Computed values

HSE06 on r2SCAN geometries predicts that an In atom (bonded to 6 O; to 5 O without the defect; 2.79 Å from the defect) at interstitial H (charge -1; as a hydroxyl; nearest metals In at 2.5 Å, In at 2.5 Å, In at 2.6 Å, In at 2.8 Å and In at 2.8 Å) in non-crystalline In$_2$O$_3$ (remark: such values missed their lab check, which had only other elements; a learned potential made the glass; it may ionize in a larger cell; metals trap two of the electrons, and in HSE06 such forms are almost never as stable as charge +1; includes a lasting rearrangement of the glass) has a C_Q (e²qQ/h) of ¹¹⁵In of 362 MHz.
DFT (r2SCAN) predicts that an In atom (bonded to 5 O; 3.86 Å from the defect) at interstitial H (charge -1; as a hydroxyl; nearest metals Ga at 2.4 Å, Zn at 2.5 Å, In at 3.1 Å, Ga at 3.4 Å and Zn at 3.6 Å) in low-density non-crystalline InGaZnO$_4$ (mass density 5.53 g/cm³) (remark: such values missed their lab check, which had only other elements; a learned potential made the glass; metals trap two of the electrons, and in HSE06 such forms are almost never as stable as charge +1; includes a lasting rearrangement of the glass) has a C_Q (e²qQ/h) of ¹¹⁵In of -248 MHz and an EFG asymmetry parameter η of 0.74.
LAK on r2SCAN geometries predicts that an In atom (bonded to 5 O; 3.27 Å from the defect) at interstitial H (charge +1; as a hydroxyl; nearest metals In at 2.5 Å, In at 2.6 Å, In at 2.7 Å, In at 2.9 Å and In at 3.0 Å) in amorphous In-Zn oxide (In:Zn = 5:1) (remark: such values missed their lab check, which had only other elements; a learned potential made the glass) has a C_Q (e²qQ/h) of ¹¹⁵In of 360 MHz.
DFT (r2SCAN) predicts that an In atom (neighbours O at 2.12, 2.30, 2.30, 2.35 and 2.35 Å; H at 1.74 Å; nearest metal In at 3.01 Å; 1.74 Å from the defect) at interstitial H (charge -1; as H on metal; nearest metals In at 1.7 Å, In at 2.1 Å, In at 3.1 Å, In at 3.5 Å and Ga at 4.0 Å) in amorphous In-Ga-Zn oxide (In:Ga:Zn = 3:1:1) (remark: such values missed their lab check, which had only other elements; a learned potential made the glass; usually not the lowest form at this charge; includes a lasting rearrangement of the glass) has a C_Q (e²qQ/h) of ¹¹⁵In of -434 MHz and an EFG asymmetry parameter η of 0.29.